{"compound": "Si2TaTi2", "space_group": "P4/mbm, no. 127", "system": "temperature: 1500, phases: crystal", "method": "r2SCAN", "V_cryst (AIMD, 1500 K) [Å³ per atom]": 15.82}